r2SCAN on HSE06 geometries gives Al on Si's site next to Mg on Si's site in 4H-SiC (P63mc) (4H polytype, charge -1, spin 1, on the hexagonal site of Si and the quasi-cubic site of Si, about Cs symmetry, nucleus: Si with 4 C at 1.85 to 1.89 Å, 3.84 Å from the atom with the most spin, mean of 2 alike) (remark: the isotropic part lacks core polarization) an isotropic hyperfine constant a(²⁹Si) of 12.8 MHz and an axial component b of the ²⁹Si hyperfine tensor (A∥ = a + 2b) of -0.54 MHz. PBEsol on HSE06 geometries gives the C–Hf complex (C_Si–Hf_Si) in β-silicon nitride (charge -3, spin 1/2, about C1 symmetry, nucleus: Si with 4 N at 1.69 to 1.75 Å, 4.06 Å from the atom with the most spin) (remark: the isotropic part lacks core polarization) an isotropic hyperfine constant a(²⁹Si) of -25.3 MHz and an axial component b of the ²⁹Si hyperfine tensor (A∥ = a + 2b) of -1.38 MHz. r2SCAN on HSE06 geometries gives the C–Li complex (C_O–Li_i) in alpha-quartz silica (P3221) (charge 0, spin 1/2, about C1 symmetry, nucleus: Si with 3 O at 1.60 to 1.66 Å and 1 C at 1.86 Å, part of the defect, 1.86 Å from the atom with the most spin) (remark: the isotropic part lacks core polarization) an isotropic hyperfine constant a(²⁹Si) of 43.9 MHz and an axial component b of the ²⁹Si hyperfine tensor (A∥ = a + 2b) of -1.24 MHz. r2SCAN on HSE06 geometries predicts that a Mn dopant on a Si site in zinc-blende Si0.5Ge0.5 (an ordered alloy, charge +1, spin 1, about Td symmetry, nucleus: Si with 4 Ge at 2.40 Å, 6.8 Å from the atom with the most spin, mean of 12 alike) (remark: may be spin-contaminated; the isotropic part lacks core polarization) has an isotropic hyperfine constant a(²⁹Si) of -0.80 MHz and an axial component b of the ²⁹Si hyperfine tensor (A∥ = a + 2b) of 0.17 MHz. PBEsol on HSE06 geometries gives the Te–Te complex (Te_Si–Te_Si) in diamond cubic silicon (charge +1, spin 1/2, about C3v symmetry, nucleus: Si with 3 Si at 2.33 to 2.34 Å and 1 Te at 2.57 Å, with the most spin, mean of 3 alike) (remark: probably depends on the cell's size; the isotropic part lacks core polarization) an isotropic hyperfine constant a(²⁹Si) of -6.77 MHz and an axial component b of the ²⁹Si hyperfine tensor (A∥ = a + 2b) of -7.19 MHz. PBEsol on HSE06 geometries predicts that a Mn dopant on a Si site in sinoite (disilicon dinitride oxide) (charge 0, spin 3/2, about C1 symmetry, nucleus: Si with 1 O at 1.62 Å and 3 N at 1.72 to 1.73 Å, 2.97 Å from the atom with the most spin) (remark: the isotropic part lacks core polarization) has an isotropic hyperfine constant a(²⁹Si) of -8.93 MHz and an axial component b of the ²⁹Si hyperfine tensor (A∥ = a + 2b) of -0.88 MHz.